Task: estimate the r2SCAN+rVV10 result for Rb2PrUS4 [P2/m].
Answer: ΔEf -1.94 eV per atom

Task: estimate the r²SCAN result for Ba₄KSb₃O₁₂ [#229].
Answer: ΔEf -2.30 eV per atom

Q: What does r²SCAN give for BeZnSi₂O₆ [#72]?
A: The ΔEf is -2.73 eV per atom.

Q: What does r²SCAN give for PuRhSc₂O₈ [#65]?
A: The ΔEf is -2.65 eV per atom.